First-principles data

| formula | symmetry | case | theory | remark | volume per atom [A^3/atom] |
|---|---|---|---|---|---|
| Nb₂MoReSe₈ | P3m1, no. 156 | -3% (0001) biaxial strain | SCAN+rVV10 | - | 20.3 |
| Nb₂Co₃Cu | R3̄m, no. 166 | +1% (101̄0) biaxial strain | HSE06 | - | 12.8 |
| ordered Zr₃Mo₀.₅W₀.₅N₆ | Cm, no. 8 | +1% uniaxial deformation along [010] | PET-MAD-S 1.6 (machine-learned potential) | - | 12.5 |
| Cs2MnF5 | P4/mmm | - | PBEsol | not the ground state | 21.1 |